PBEsol predicts that BAl3P3As (Pm) has a ΔE$_f$ of -0.3 eV atom⁻¹. PET-OMAD-S+D3(BJ) (machine-learned potential) gives Zn$_3$BeSe$_4$ (P$\bar{4}$3m, cubic) a ΔE$_f$ of -0.6 eV atom⁻¹. r2SCAN gives CaAuRuSi2 (I-4m2) a ΔE$_f$ of -0.6 eV atom⁻¹. HSE06 gives LaSe2 (C2/m) (remark: doubtful: it includes the strain energy of another functional's geometry) a ΔE$_f$ of -1.9 eV atom⁻¹.